DFT results

- NaCuO2 (Pnma), temperature: 300: Boltzmann equation in PBEsol directionally averaged lattice thermal conductivity κl at 300 K from the phonon BTE with PBEsol force constants 10.50 W/(m K)